First-principles data

[r2SCAN meta-GGA] Cu2BeGeTe4 (space group I-4): electronic permittivity by r2SCAN = 14.04
[r2SCAN meta-GGA] HfTiC2 (space group R-3m): density = 9.16 g/cm³, energy above competing phases = 48 meV/atom, cohesive energy = 7.57 eV/atom, states at Fermi level = 0.12 per eV per atom
[r2SCAN meta-GGA] Y₃SnN₂ (yttrium tin nitride) (space group P6₃/mmc), (202̄1) facet: surface energy = 1.2 J/m2
[r2SCAN meta-GGA] ZnAlAsSe (space group R3m): shear modulus = 38 GPa, Young's modulus = 95 GPa
[HSE06 hybrid DFT] Cu₂ZnSiTe₂Se₂ (space group C2): calculated least direct gap = 1.57 eV, calculated band gap with spin-orbit coupling = 1.43 eV, density = 5.43 g/cm³, energy above competing phases = 19 meV/atom
[r2SCAN meta-GGA] Ta3AlC4 (space group Pm-3m): shear modulus = 225 GPa, Young's modulus = 545 GPa
[r2SCAN meta-GGA] ordered PdIn₀.₅Ga₀.₅ (space group P6₃/mmc), (101̄2) facet: surface energy = 1.2 J/m2
[r2SCAN meta-GGA] Tb2Fe12P7 (space group Pm): volume = 13 Å³/atom
[Boltzmann equation in the hybrid HSE06] HgBeS₂ (mercury beryllium sulfide) (space group I4̄2d): share of the lattice thermal conductivity that is tunnelling between modes at 300 K by the Boltzmann equation in HSE06 = 6.90 %, ratio of the lattice thermal conductivity in HSE06 at 300 K in the best direction to that in the worst = 1.23, lattice thermal conductivity in HSE06 at 300 K in the worst direction = 2.34 W/(m K), mean width of the phonons, as a share of their frequency, in HSE06 at 300 K = 2.7 %, mean lattice thermal conductivity at 300 K by the Boltzmann equation in HSE06 = 2.70 W/(m K)
[r2SCAN meta-GGA] Y₅AsS₄ (space group Immm), (105) facet: surface energy = 0.7 J/m2
[phonons alone in r2SCAN, at 300 K] Pr₂Er₃Se₆ (praseodymium erbium selenide) (space group C2/m): mean free path of electrons at 300 K in r2SCAN = 6.0 nm
[r2SCAN0] calcite-type AlBO₃: energy of formation = -3.0 eV/atom
[r2SCAN meta-GGA] La₂Sc₂O (lanthanum scandium oxide) (space group P3̄m1), (0001) facet: work function = 2.9 eV
[r2SCAN+rVV10] Ag2CdSiSeS3 (space group Cm): calculated band gap = 1.2 eV
[r2SCAN meta-GGA] BaLu₂O₄ (barium lutetium oxide) (space group Pnma), (100) facet: surface energy = 1.0 J/m2
[r2SCAN meta-GGA] uklonskovite (NaMg(SO₄)F·2H₂O), (100) facet: surface energy = 0.3 J/m2
[HSE06 hybrid DFT] Ag₂MgSiSe₄ (space group I4̄2m): calculated least direct gap = 1.83 eV
[r2SCAN meta-GGA] ordered CuIn₀.₅Al₀.₅Se₁.₅S₀.₅ (space group P1), (010) facet: surface energy = 0.5 J/m2
[r2SCAN+rVV10] MgNiIn₄ intermetallic (space group Cmcm), (130) facet, spin polarization neglected: work function = 4.0 eV
[Boltzmann equation in r2SCAN, with Po's mass set to 127.6] rock-salt SrPo, temperature: 300, mass of: Po, mass: 127.6: share of the lattice thermal conductivity that is tunnelling between modes at 300 K by the Boltzmann equation in r2SCAN, with one element's mass changed = 1.00 %, share of the heat-carrying phonons' scattering that is by four-phonon collisions at 300 K by the Boltzmann equation in r2SCAN, with one element's mass changed = 18.0 %, free path beyond which half of the heat is carried at 300 K by the Boltzmann equation in r2SCAN, with one element's mass changed = 28.5 nm, lattice thermal conductivity along a at 300 K by the Boltzmann equation in r2SCAN, with one element's mass changed = 8.26 W/(m K), lattice thermal conductivity along b at 300 K by the Boltzmann equation in r2SCAN, with one element's mass changed = 8.26 W/(m K), lattice thermal conductivity along c at 300 K by the Boltzmann equation in r2SCAN, with one element's mass changed = 8.26 W/(m K)
[r2SCAN+rVV10] Ba₁₀Bi₄O₃ (barium bismuth oxide) (space group I4/mmm): shear modulus = 21 GPa, Young's modulus = 53 GPa
[HSE06 hybrid DFT] calcite-type VBO₃, temperature: 300 (remark: without scattering by spins): lattice thermal conductivity in its best direction at 300 K by the Boltzmann equation in HSE06 = 34.53 W/(m K), mean lattice thermal conductivity with one isotope of each element at 300 K by the Boltzmann equation in HSE06 = 34.06 W/(m K), lattice thermal conductivity along a at 300 K by the Boltzmann equation in HSE06 = 34.53 W/(m K), lattice thermal conductivity along b at 300 K by the Boltzmann equation in HSE06 = 34.53 W/(m K), lattice thermal conductivity along c at 300 K by the Boltzmann equation in HSE06 = 32.20 W/(m K)
[r2SCAN+rVV10] Sr₃LaNb₃O₁₂ (strontium lanthanum niobium oxide) (space group R3), (0001) facet: surface energy = 0.9 J/m2
[r2SCAN meta-GGA] MgZr₃N (magnesium zirconium nitride) (space group Pm3̄m), (221) facet: surface energy = 2.0 J/m2
[r2SCAN+rVV10] olivine-type Na₂BeF₄: net moment = 0.0 μB/atom
[Boltzmann equation in r2SCAN+rVV10] AgIn₃Sb₂Te₂ (space group P4̄m2): share of the lattice thermal conductivity that is tunnelling between modes at 300 K by the Boltzmann equation in r2SCAN = 2.98 %, mean width of the phonons, as a share of their frequency, at 300 K by the Boltzmann equation in r2SCAN = 2.71 %
[r2SCAN+U] Mg₃NiO₄ (magnesium nickel oxide) (space group Pm3̄m): density = 4.38 g/cm³, energy above competing phases = -5 meV/atom
[HSE06 hybrid DFT] A-type Y2O3 (space group P-3m1): calculated band gap = 5.8 eV; vs experiment: Y2O3 (Ia-3): band gap 5.6 eV (approximate value)
[r2SCAN meta-GGA] MgTaOs₂ intermetallic (space group Fm3̄m): calculated band gap = 0.0 eV
[G0W0 from r2SCAN] Sc₂MoO₆ (scandium molybdenum oxide) (space group P4₂/mnm): calculated excess of the least direct gap over the band gap by G0W0, before the exciton = 0.00 eV
[G0W0 with the Bethe-Salpeter equation (from r2SCAN)] NaTaN₂ (sodium tantalum nitride) (space group R3̄m): energy of the lowest direct exciton by G0W0 and the Bethe-Salpeter equation = 2.75 eV, calculated binding energy of the exciton that the optical gap counts = 0.19 eV
[r2SCANh] NaCaSiO3(OH) (space group P21): calculated least direct gap = 6.12 eV, density = 2.81 g/cm³, energy above competing phases = -8 meV/atom